Bi2RuTiO8 (Amm2) by PBEsol (remark: doubtful: the cell and its end members may not have kept one structure) → mixing enthalpy with respect to Cmcm RuBiO4 and Cmcm TiBiO4 -44.13 meV per atom